| crystal | space group | system | functional | lowest Γ-point phonon frequency excluding acoustic modes (imaginary reported as negative) [1/cm] |
|---|---|---|---|---|
| CuO | P63mc, hexagonal | - | PBE | 74.81 |
| RhPtAl2 | P4/mmm, tetragonal | - | PBE | 95.65 |
| ordered Hf0.5Zr0.5B | P4/mmm, tetragonal | - | PET-MAD-S 1.6 (machine-learned potential) | 146.5 |
| GeSi5 | P3m1, trigonal | at 1 GPa | PBEsol | 79.70 |
| Ti3Ru5RhAl3 | P4mm, tetragonal | - | PET-OMat-S (machine-learned potential) | 59.59 |
| ReSSe | P-3m1, trigonal | - | optB88-vdW | 26.79 |
| SrCu2O3 | Cmmm, orthorhombic | at 4.5 GPa | PBEsol | 121.4 |
| Pb2RuNbO6 | I4/m, tetragonal | - | MACE-MPA-0 (machine-learned potential) | -51.07 |
| MoSeTe | P-6m2, hexagonal | - | PBE+D3(BJ) | 30.89 |
| willemite-II Si3N4 | - | at 8 GPa | GFN1-xTB (tight binding) | 230.7 |
| Sc2In2BN5 | Cm | - | PET-OMat-S+D3(BJ) (machine-learned potential) | -350.8 |
| Na2SnWO6 | R-3, rhombohedral | - | PET-OMat-S (machine-learned potential) | 72.83 |